tetragonal Bi2OSe2 in P4/nmm, #129
functional: vdW-DF3-opt2
magnetic moment: 0.00 μB per atom